Within DD-PBE0 on HSE06 geometries, the complex formed by zinc substituting for aluminum and silicon substituting for aluminum in wurtzite AlN (space group P6$_{3}$mc) (charge +1, spin 1/2, about C1 symmetry, nucleus: Al with 4 N at 1.87 to 1.91 Å, 1.91 Å from the atom with the most spin) is found to have an aluminum-27 nuclear quadrupole coupling eQV_zz/h of 5.12 MHz and a spin density integrated over the atom's Voronoi cell of -0.003 electrons.
Within DD-PBE0 on HSE06 geometries, rhodium substituting for aluminum in alpha-Al$_{2}$O$_{3}$ (space group R$\bar{3}$c) (charge +2, spin 1, about C1 symmetry, nucleus: Al with 6 O at 1.81 to 2.03 Å, 2.88 Å from the atom with the most spin) is found to have an aluminum-27 nuclear quadrupole coupling eQV_zz/h of -3.29 MHz and a spin density integrated over the atom's Voronoi cell of 0.003 electrons.